Simulation summary

## titanium trisulfide [Cmcm, orthorhombic], 2D slab, 1-layer
MACE-MPA-0+D3(BJ) (machine-learned potential) results
energy of cleavage: 0.5 J/m²

## TiSn₂TaS₈ [P2/m, monoclinic], 2D slab, 3L
r²SCAN+D3(BJ) results
energy of cleavage: 0.4 J/m²

## HfZr₄Se₁₀ [C2/m, monoclinic], 2D slab, 1-layer
PET-OMat-S+D3(BJ) (machine-learned potential) results
energy of cleavage: 0.4 J/m²

## CdCl2 [R-3m], sheet, 2 layers
PET-MAD-S 1.6+D3(BJ) (machine-learned potential) results
energy of cleavage: 0.2 J/m²

## thiodithiazyl dichloride [P2₁, monoclinic], 2D slab, 1-layer
r²SCAN+D3(BJ) results
energy of cleavage: 0.3 J/m²

## VSnS₄ [Pmn2₁, orthorhombic], 2D slab, 1-layer
rVV10 results
energy of cleavage: 0.4 J/m²

## InGaS₂Se [Cmc2₁, orthorhombic], 2D slab, 3L
PET-OMAD-S+D3(BJ) (machine-learned potential) results
energy of cleavage: 0.5 J/m²

## BiSBr [P21/m], sheet, 5 layers
HSE06+D3 results
energy of cleavage: 0.2 J/m²

## Sr₂CaI₆ [C2/m, monoclinic], 2D slab, 2L
rVV10 results
energy of cleavage: 0.2 J/m²

## AsSBr [P2₁/m, monoclinic], 2D slab, 2L
PET-OMAD-S+D3(BJ) (machine-learned potential) results
energy of cleavage: 0.4 J/m²

## VP₂S₆ [R3, rhombohedral], 2D slab, 1-layer
rVV10 results
energy of cleavage: 0.3 J/m²

## SnSe2 [R-3m], sheet, 3 layers
HSE06+D3 results
energy of cleavage: 0.2 J/m²

## HfSnS₄ [P2₁/m, monoclinic], 2D slab, 1-layer
HSE06+D3 results
energy of cleavage: 0.2 J/m²

## Hf3Ti2S2Se8 [C2/m], sheet, 1 layer
rVV10 results
energy of cleavage: 0.4 J/m²

## W₂SeTe₃ [P2/m, monoclinic], 2D slab, 2L
r²SCAN+rVV10 results
energy of cleavage: 0.4 J/m²

## CoC₄N₂H₈O₄ [C2/m, monoclinic], 2D slab, 2L
HSE06+D3 results
remark: doubtful: two programs disagree under rVV10
energy of cleavage: 0.5 J/m²